Computed values

Crystal & Symmetry & Case & Method & Remark & E − E(R3 order, 71% unlike pairs) [meV atom⁻¹] \\
\hline
rhombohedral AcCd$_{2}$BiO$_{6}$ & R3 & ordered R3 structure with 62% unlike-atom pairs & DFT (r2SCAN) & - & -7.222 \\
rhombohedral LiBi$_{2}$NbO$_{6}$ & R3 & ordered R3 structure with 40% unlike-atom pairs & HSE12s & doubtful: it includes the strain energy of another functional's geometry & 69.81 \\